First-principles data

## methyl-functionalized amorphous SiO2 (model of SiOCH) with 2.8 Si-CH3/nm² and 1.4 OH/nm², reaction O-H* + Ru(EtCp)(NC4H4) → O-Ru(EtCp)* + pyrrole (Ru(EtCp)(NC4H4) = (ethylcyclopentadienyl)(pyrrolyl)ruthenium), supercell area 1.45 nm², p_gas = 10 Pa
transition-state theory on ωB97M-V//r²SCAN+rVV10 results
remark: r2SCAN+rVV10 missed its lab check on sticking probabilities; one patch of a glass that a learned potential made; the slab may have a lower form
Arrhenius activation energy referenced to the adsorbed state at 250 °C: 1.35 eV
log10 of the surface reaction rate constant relative to the adsorbed state, k in s⁻¹, T = 250 °C: -0.7
log10(k_−1/s⁻¹) for the reverse step at 250 °C: 8.9
base-10 logarithm of the reactive sticking coefficient, 250 °C: -11.9